[r2SCAN on HSE06 geometries] diamond cubic Si, carbon interstitial (Cᵢ), charge +1, spin 1/2, about C2v symmetry, nucleus: Si with 4 Si at 2.34 to 2.36 Å, 5.32 Å from the atom with the most spin, mean of 4 alike (remark: the isotropic part lacks core polarization): isotropic ²⁹Si hyperfine coupling a = -8.58 MHz, axial ²⁹Si hyperfine coupling b (A∥ = a + 2b) = -1.43 MHz
[transition-state theory on optB88-vdW//r2SCAN+rVV10] a-MoO₃ surface (4.1 OH nm⁻²) representing the native oxide of molybdenum, reaction O-H* + Ru(acac)2(CO)2 → O-Ru(acac)(CO)2* + Hacac (Ru(acac)2(CO)2 = bis(acetylacetonato)dicarbonylruthenium), 1.46 nm² periodic slab, gas held at 10 Pa (remark: r2SCAN+rVV10 missed its lab check on sticking probabilities; an upper limit; from a constrained structure, not a true saddle; one patch of a glass that a learned potential made; with estimated vibrations): log10 of the net rate per site in s⁻¹, ignoring competing reactions (150 °C) = 2.3, log10 of the net rate per site in s⁻¹, ignoring competing reactions (250 °C) = 1.0, log10 of the net rate per site in s⁻¹, ignoring competing reactions (350 °C) = 0.1, log10 of the net rate per site in s⁻¹, ignoring competing reactions (450 °C) = -0.6
[RPBE on r2SCAN geometries] Al₂O₃, recoiling Al atom, corundum phase, site bonded to 6 oxygen atoms, 190-atom box at 0 K, one simulation with 81 eV transferred to the atom, knock-on in the [1 -0.12 -0.88 -0.05] direction, 38° from head-on with a bonded neighbor, initial line of flight missing the aluminum atom 2.7 Å ahead by 0.8 Å (remark: not checked against measurements): energy stored in the relaxed damage = 11.25 eV
[PBE0-D3(BJ)//ωB97X-D3(BJ)] Ru(CO)₄(N₂) → Ru(CO)₄ + N₂ (gas phase) (remark: not checked against measurements): bond dissociation energy at 0 K = 0.36 eV
[RPBE-D3//r2SCAN+rVV10] pyridine adsorbed on amorphous HfO2 with 6.7 F per nm², coverage 0.84 per nm², intact (remark: not checked against measurements; one small patch, and a learned potential made the glass; the surface is metastable, as it has a lower form): adsorption energy (negative if bound) = -1.50 eV
[ωB97X-D3(BJ)] saddle point for the gas-phase SiH₂I₂ + HCl → SiH₂ClI + HI protonolysis reaction, on the singlet potential energy surface: H-I distance (forming bond) = 2.25 Å, H-I Mayer bond order (forming bond) = 0.20
[rev-vdW-DF2] β-Si₃N₄(0001) with 6.0 NH₂/nm² and 6.0 NH/nm², band of the C-H stretch of CH3 bonded to N (the 2nd highest in wavenumber of 4 such; one mode per cell) at the reacting site after the step N-H* + Hf(NEtMe)4 → N-Hf(NEtMe)3* + HNEtMe, 1.5 nm² per periodic cell (remark: such values missed their lab check in r2SCAN+rVV10; the product may have lower forms): harmonic wavenumber = 2995 cm-1
[DFT-r2SCAN] GaN (No. 186), ordered alloy with Si on 1 of 8 N sites, wurtzite phase, neutral Ga₈N₇Si cell with P3m1 symmetry, under uniaxial tensile stress in the [0001] direction: transverse strain (perpendicular to the load and to [2-1-10], at 1% tensile strain) = -0.2 %, transverse strain (perpendicular to the load and to [2-1-10], at 2.5% tensile strain) = -0.5 %, transverse strain (perpendicular to the load and to [2-1-10], at 5% tensile strain) = -0.9 %, transverse strain (perpendicular to the load and to [2-1-10], at 7.5% tensile strain) = -1.2 %, transverse strain (perpendicular to the load and to [2-1-10], at 8.8% tensile strain) = -1.3 %, transverse strain (perpendicular to the load and to [2-1-10], at 9.6% tensile strain) = -1.4 %
[binary-encounter-Bethe (BEB) theory on Hartree-Fock orbitals with an ωB97M-V threshold] gaseous Pt(OH), name: hydroxoplatinum (remark: not checked against measurements; Hartree-Fock's electronic state may differ from DFT's): total electron-impact ionization cross section at 10 eV = 0.0646 Å², total electron-impact ionization cross section at 12 eV = 0.405 Å², total electron-impact ionization cross section at 15 eV = 1.46 Å², total electron-impact ionization cross section at 20 eV = 3.23 Å², total electron-impact ionization cross section at 30 eV = 5.60 Å², total electron-impact ionization cross section at 50 eV = 7.53 Å²
[r2SCAN+rVV10//rev-vdW-DF2] CH₂C* → CHC* + H* on Ir(111) (remark: not checked against measurements): reaction energy (each species adsorbed separately) = 0.58 eV
[r2SCAN with HSE06 band edges] ZrO2 (Pca21), Na on Zr's site (remark: the host's gap may be too narrow; the carriers probably lie mostly on the host's atoms): transition level above valence band (0/-1) = 1.06 eV, transition level below conduction band (0/-1) = 4.44 eV, transition level above valence band (-1/-3) = 1.40 eV, transition level below conduction band (-1/-3) = 4.10 eV
[ωB97M(2)//PBE0-D3(BJ)] gas-phase reaction SnMe3(nBu) → SnMe3 + nBu: bond dissociation enthalpy at 298 K = 284.6 kJ/mol
[harmonic transition-state theory on optB88-vdW//rev-vdW-DF2] scission of chemisorbed CHNH₂ into adsorbed NH₂ and adsorbed CH on CsCl-type RuSi(110) with Ru/Si termination (remark: the same calculation in rev-vdW-DF2 missed its lab check on barriers): log10 of the forward rate constant in s⁻¹ (200 °C) = -0.8, log10 of the forward rate constant in s⁻¹ (300 °C) = 1.5, log10 of the forward rate constant in s⁻¹ (400 °C) = 3.1, log10 of the backward rate constant in s⁻¹ (300 °C, per site at unit coverages) = 2.1
[B2GP-PLYP-D3(BJ)//ωB97X-D3(BJ)] gas-phase dissociation Ti(allyl)Cl3 → TiCl3 + allyl (remark: not checked against measurements): bond dissociation energy at 0 K = 2.03 eV
[PBEsol ΔSCF on r2SCAN+rVV10 geometries] Mo(110) (clean surface), Cu atom (in C10H14CuO4; bonded to O and C, and to 3 Mo of the surface) of the adsorbed product of the step Cu(acac)2 → Cu(acac)* + acac*, at a coverage of 0.89/nm² (remark: not checked against measurements; the product may have lower forms; less sure for a transition metal in a compound): core-level Cu 2p3/2 binding-energy shift (relative to Cu bonded to 2 O and 2 C in gaseous Cu(hfac)(vtms), after adding the adsorbate-free surface's work function) = -2.26 eV
[r2SCAN + a Boltzmann size-effect model] rock-salt TiN, Fuchs–Sondheimer p = 0, no grain-boundary scattering, averaged over orientations (remark: not checked against measurements; its bulk resistivity comes from a calculation that missed its lab check): thin-film resistivity at 295 K (5 nm thick) = 22.3 μΩ cm, thin-film resistivity at 295 K (10 nm thick) = 19.2 μΩ cm, thin-film resistivity at 295 K (20 nm thick) = 17.7 μΩ cm, thin-film resistivity at 295 K (50 nm thick) = 16.9 μΩ cm